DFT results

Formula  Symmetry  Case  Functional  Remark  Result
monoclinic IGZO  P2/m, no. 10  Li_Zn-V_In, cation-ordered structure, In site coordinated by 6 O, average distance 2.19 Å, total magnetic moment 2 μB for q = 0 and 1 μB for q = -1  DD-r2SCAN  the same atoms are lower as another defect; such values missed their lab check  vertical emission energy for radiative electron capture at charge state 0 1.08 eV; vertical photoionisation energy for electron release from charge state -1 3.54 eV; vertical photoluminescence energy for hole capture at charge -1 0.54 eV; vertical optical transition energy for hole ionization at q = 0 3.01 eV
gas-phase dissociative electron attachment e⁻ + ZnCl(iPr-amd) → ZnCl⁻ + iPr-amd  -  iPr-amd: N,N'-diisopropylacetamidinato  r2SCAN-D4//ωB97X-D3(BJ)  not checked against measurements  Eth (thermochemical, 0 K) 1.57 eV
gaseous C6H6 (SMILES CC1=CC=C[C]1)  -  -  ωB97M-V//ωB97X-D3(BJ)  not checked against measurements  adiabatic electron affinity Eea 1.62 eV
amorphous Al2O3  -  one Kr atom, at one cell's lowest site, centred 2.5 Å from the nearest atom of the undisturbed glass, closest contact Kr to O 2.72 Å  rev-vdW-DF2 on r2SCAN+rVV10 geometries  not checked against measurements; a learned potential made the glass; bonds of the glass change  energy of solution from the gas phase (negative if energetically favourable) 2.18 eV
EtSH adsorbed on bare RuAl(110)  -  coverage 1.00 per nm², reacted: split into C2H5S (on Ru) and H (on Ru), 1 S-H bond opened  vdW-DF2  the same calculation in r2SCAN+rVV10 missed its lab check; other products may be lower  reactive adsorption energy from the gas (negative if exothermic) -1.90 eV
pristine Mo(110) surface  -  reaction WCl4* → WCl3* + Cl* (further dissociation; following WCl5 → WCl4* + Cl*; the grafted W is bonded to four Mo of the surface), surface supercell of 1.12 nm²  RPBE//r2SCAN+rVV10  not checked against measurements  activation barrier 0.23 eV
F-terminated m-HfO₂(-111) (18.3 F nm⁻²)  -  ligand transfer F* + SiHCl(CH3)2 → Cl* + SiHF(CH3)2, which hands Cl to a top Hf atom (originally bonded to 5 F and 3 O), cell area 1.31 nm²  r2SCAN+rVV10  not checked against measurements; the ligand ends on another atom; the starting site has a lower form; the surface is metastable, as it has a lower form  energy of the separated products relative to the separated reactants 0.06 eV
beta-gallium oxide  -  Pt_Ga defect, on Ga bonded to 6 O at 2.00 Å on average, magnetization 1 μB per cell at charge 0 and 0 μB per cell at charge -1  r2SCAN meta-GGA  one charge would lose its carrier to a band; such values missed their lab check  lattice relaxation energy in charge state 0, starting from the relaxed structure of charge state -1 1.43 eV; Huang–Rhys S of the final charge state 0 after a vertical transition at the geometry of charge state -1 34; energy of the effective phonon mode at charge 0, 1D configuration coordinate for the 0/-1 transition 37 meV; energy of the effective phonon mode at charge -1, 1D configuration coordinate for the 0/-1 transition 29 meV
elementary step CH₂CHCHCO* + O* → CHCHCHCO* + OH* on Ru(0001)  -  -  RPBE//rev-vdW-DF2  -  activation barrier from reactants adsorbed at infinite separation 1.75 eV
perovskite-type BaTiO₃  -  (111)-oriented film under 0% biaxial strain, space group R3m, pseudocubic axes with a ≤ b ≤ c, single domain, 0 K, constant strain  DFT-LDA  the same calculation in r2SCAN+rVV10 missed its lab check; functionals give different space groups; the cell is polar, so this may be a frozen ferroelectric's response  directionally averaged static relative permittivity εr 91.3; static dielectric constant εs normal to the film plane 105; static dielectric constant along a 103; static permittivity εb 84.2; total (ionic + electronic) dielectric constant in the c direction 86.7
gas-phase dissociative electron attachment e⁻ + SnMe3(OMe) → SnMe2(OMe) + CH3⁻  -  -  r2SCAN-D4//ωB97X-D3(BJ)  not checked against measurements  Eth (thermochemical, 0 K) 2.74 eV
wurtzite Al₀.₆₇Sc₀.₃₃N co-doped with Ca (2.08% of cation sites) and Hf (2.08% of cation sites)  -  fully relaxed, single Al₃₀Sc₁₆HfCaN₄₈ SQS, single domain  DFT-LDA  not checked against measurements  stiffness tensor element c11 299 GPa; stiffness tensor element c12 158 GPa; stiffness tensor element c13 141 GPa; stiffness tensor element c33 176 GPa; stiffness tensor element c44 101 GPa
α-cristobalite SiO₂(101) slab bearing 4.9 single silanols (≡Si-OH) per square nanometer of surface  -  band of the O-H stretch of OH bonded to Si (one mode per cell) at the reacting site after the step O-H* + MoOCl4 → O-MoOCl3* + HCl, simulation cell of 1.6 nm²  rev-vdW-DF2  the product may have lower forms  mean length of the bonds involved in the stretch 0.973 Å
interstitial C in the Rh(100) subsurface  -  C: 1.7 at./nm², strongest-binding site ≤ 2.15 Å deep  rev-vdW-DF2  -  maximum host-atom displacement 0.26 Å; lattice distortion energy of the host 0.70 eV
C at the interface of a Σ13 (431)[-111] symmetric tilt bicrystal of fcc Cu  -  1.02 at/nm² of solute  GGA-PBEsol  the same calculation in r2SCAN missed its lab check  lowest segregation energy E_seg,min with respect to the most stable solute site in bulk Cu (negative if bound) -0.87 eV
initially bare TiN(100), then modified (added Cl: 5.6 per nm²)  -  recoil ejection of Cl from the surface, kick along the outward normal to the Cl atom, which has 1 Cl-Ti bond to the surface and is outermost, 0.71 nm² cell at 0 K  PBEsol on r2SCAN geometries  not checked against measurements  frozen-geometry removal energy E_rem of neutral Cl 4.27 eV
gaseous In(OH)3  -  name: trihydroxoindium  B2GP-PLYP-D3(BJ)//ωB97X-D3(BJ)  not checked against measurements  VIE 11.42 eV; adiabatic ionisation energy 10.23 eV; vertical electron affinity (VEA) 0.48 eV; adiabatic electron affinity Eea 1.30 eV; vertical detachment energy (VDE) of the anion 2.47 eV
transition state in the aqueous cleavage of the Ta-O bond of TaO(OH)2-OTaO(OH)2 (a cluster model of Ta2O5) by water  -  3 further explicit waters, in pure water, hydrolysis; at this point: Ta-O breaks  ωB97M-V/SMD//B3LYP-D4  -  WBI of the Ta–O bond to the leaving group 0.04; IAO-derived charge of the tantalum center 1.95 e; intrinsic atomic orbital (IAO) charge of the departing oxygen -0.83 e
N(CH₃)₂ adsorbed on the Hf/N-terminated HfN(100) surface  -  -  rev-vdW-DF2  this method missed its lab check; the program warned about an electronic state  formation energy w.r.t. CH₄(g) + NH₃(g) + H₂(g) 0.61 eV
hydrogenated amorphous silicon carbonitride (SiCN:H) with 39% H (modelled as Si36N22C28H54)  -  one CO2 molecule, at one cell's lowest site, centred 2.84 Å from the nearest atom of the undisturbed glass, closest contact O to H 2.66 Å, at rest  r2SCAN+rVV10  the glass is a bond-switching model; for the intact gas, which may also react with the glass  ω_harm of the guest (7th highest mode, fixed host) 50 cm⁻¹
the gas-phase reaction YCp3 → YCp2 + Cp  -  -  r2SCAN-D4//PBE0-D3(BJ)  not checked against measurements  bond dissociation enthalpy (BDE) at 298 K 382.6 kJ/mol
beta-silicon nitride  -  Agᵢ defect  DD-RSH-CAM  -  minimum Ag–N interatomic distance in charge state +1 2.39 Å; minimum Ag–N interatomic distance in charge state 0 2.53 Å; minimum Ag–N interatomic distance in charge state -1 2.60 Å; minimum Ag–N interatomic distance in charge state -3 2.54 Å
polar orthorhombic (Pca21) ZrO2 with Y on 12.5% of the cation sites, Ce on 6.25% of the cation sites and compensating vacancies on 3.12% of the O sites  -  stress-free, one quasi-random Zr26Y4Ce2O62 cell  r2SCAN+rVV10  the polar phase is strongly distorted  average Bader charge per Y atom 2.25 e; average Bader charge per Zr atom 2.68 e; average Bader charge per Ce atom 2.40 e; average Bader charge per O atom -1.35 e
gas-phase reaction Nb(OiPr)5 + NH3 → Nb(NH2)(OiPr)4 + iPrOH  -  -  r2SCAN-D4//PBE0-D3(BJ)  not checked against measurements; the saddle lies below the separated products; the barrier from the reactants' complex may be much higher  enthalpy of activation at 298 K (one step, relative to separated reactants) 7.0 kJ/mol
Mo(NH)(OH)Cl* → Mo(OH)Cl* + NH* on the Mo/N-terminated β-Mo₂N(001) surface  -  -  harmonic transition-state theory on optB88-vdW//rev-vdW-DF2  the same calculation in rev-vdW-DF2 missed its lab check on barriers; a much lower path may exist  log10 of the rate constant of the forward reaction in s⁻¹ at 200 °C 0.0; log10 of the rate constant of the forward reaction in s⁻¹ at 300 °C 2.2; log10 of the rate constant of the forward reaction in s⁻¹ at 400 °C 3.7; log10 of the reverse rate coefficient in s⁻¹ per surface site at 300 °C, for unit coverages of the reacting species 2.3
amorphous oxide of In and Zn in the atomic ratio 1:3  -  Zn atom (bonded to 4 O at 1.92 to 2.03 Å) (the lower in coupling of 2 such), defect-free quenched configuration #3  HSE06 on r2SCAN geometries  such values missed their lab check; a learned potential made the glass  ⁶⁷Zn quadrupolar coupling constant C_Q 21.5 MHz
clean tungsten (110) surface  -  reaction Hf(NMe2)4 → Hf(NMe2)3* + NMe2* (Hf(NMe2)4 = tetrakis(dimethylamido)hafnium) at a full inhibitor layer of methanethiol (bound by MeSH → CH3S* + ½ H2; 8.1 per nm²), less one molecule per cell,, supercell area of 1.48 nm²  r2SCAN+rVV10  not checked against measurements; the inhibitors move aside, over an unknown barrier; the reference layer relaxed to a lower form  energy of the adsorbed products relative to the separated reactants 2.12 eV
amorphous oxide with a metal composition of In:Ga:Zn = 4:2:3  -  O atom (of a hydroxyl; neighbours In at 2.13 Å (which has 5 O), Zn at 2.16 Å (4 O), In at 2.22 Å (5 O); H at 0.976 Å; 0.98 Å from the defect) at interstitial H (charge +1; as a hydroxyl; nearest metals In at 2.6 Å, In at 2.7 Å, Zn at 2.9 Å, In at 3.2 Å and In at 3.3 Å)  LAK on r2SCAN geometries  such values missed their lab check; a learned potential made the glass  oxygen-17 quadrupolar coupling C_Q -6.18 MHz; η (EFG) 0.36
gas-phase ion-pair formation e⁻ + Ir(NMe2)2 → Ir(NMe2)⁺ + NMe2⁻ + e⁻  -  -  r2SCAN-D4//ωB97X-D3(BJ)  not checked against measurements; a ground state's spin is unsure  Eth (thermochemical, 0 K) 10.25 eV
CH3 adsorbed on Al/Ni-terminated NiAl(110) precovered with 7.5 Cl per nm²  -  0.94 nm² cell  rev-vdW-DF2  -  nearest surface Ni distance from adsorbate C 2.08 Å; C–H bond length in the adsorbate 1.10 Å
Ir(111) with one fcc-bound O atom per four top-layer Ir atoms (2×2 periodicity)  -  C atom (in C4H10Al; bonded to 2 H, C and Al) of reacted AlEt3 (split into C4H10Al (on Ir and O) and C2H5 (on O)), adsorption density 0.98 nm⁻²  PBEsol ΔSCF on r2SCAN+rVV10 geometries  not checked against measurements; other products may be lower  core-level C 1s binding-energy shift (relative to C bonded to 2 H, C and Al in gaseous AlEt3, after adding the adsorbate-free surface's work function) -0.53 eV
amorphous In-Ga-Zn oxide (In:Ga:Zn = 2:1:2)  -  O atom (neighbours Ga at 1.87 Å (which has 3 O), Ga at 1.97 Å (5 O), Zn at 2.06 Å (4 O), Zn at 2.35 Å (4 O); 2.5 Å from the defect) at an O vacancy (charge +1; the missing O was bonded to 2 Ga and 1 Zn; nearest metals Ga at 1.6 Å, Zn at 2.2 Å, Ga at 2.7 Å, Zn at 2.9 Å and Ga at 3.4 Å)  LAK on r2SCAN geometries  not checked against measurements; a learned potential made the glass; this form is never the stable one in HSE06  ¹⁷O a_iso -46.6 MHz; ¹⁷O HFC tensor principal value of least magnitude -37.2 MHz; ¹⁷O hyperfine tensor eigenvalue of second-largest magnitude -37.8 MHz; principal ¹⁷O hyperfine coupling constant of largest magnitude -64.9 MHz